DFT results

Formula & System & Theory & Remark & Result \\
\hline
a-In-Ga-Zn-O (In:Ga:Zn = 2:2:1) containing an H_i defect & 168-atom supercell, sample 7 & HISS & a learned potential made the glass; the activation energy is too high, to judge by measurements & long-range diffusion barrier relative to the most stable site, q = +1 1.25 eV \\
a-In-Hf-Zn-O (In:Hf:Zn = 3:1:2) containing an H_i defect & 145-atom supercell, sample 3 & r²SCAN & a learned potential made the glass; the activation energy is too high, to judge by measurements on In-Ga-Zn oxides & long-range diffusion barrier relative to the most stable site, q = +1 1.22 eV \\
interstitial H in amorphous In-W oxide (In:W = 14:1) & 156-atom sample no. 4 & HSE06 & a learned potential made the glass; the activation energy is too high, to judge by measurements on In-Ga-Zn oxides & long-range diffusion barrier relative to the most stable site, q = +1 1.15 eV \\
a-In-Si-Zn-O (In:Si:Zn = 3:1:2) containing an H_i defect & 145-atom supercell, sample 2 & r²SCAN & a learned potential made the glass; the activation energy is too high, to judge by measurements on In-Ga-Zn oxides & long-range diffusion barrier relative to the most stable site, q = +1 1.35 eV \\
hydrogen interstitial (H_i) in amorphous SnO$_{2}$ & 156-atom supercell, sample 6 & HSE06 (relaxed in HSE06) & a learned potential made the glass; the activation energy is too high, to judge by measurements on In-Ga-Zn oxides & long-range diffusion barrier relative to the most stable site, q = +1 1.39 eV \\
interstitial H in amorphous In-Ti-O with an In/Ti atomic ratio of 5/1 & 155-atom supercell, sample 3 & r²SCAN & a learned potential made the glass; the activation energy is too high, to judge by measurements on In-Ga-Zn oxides & long-range diffusion barrier relative to the most stable site, q = +1 1.29 eV \\
V_O in a-In-Ga-Zn-O (In:Ga:Zn = 2:1:2) & 161-atom supercell, sample 1 & r²SCAN & a learned potential made the glass; not checked against measurements; corrected for the glass's own relaxation & long-range diffusion barrier relative to the most stable site, q = +2 1.54 eV \\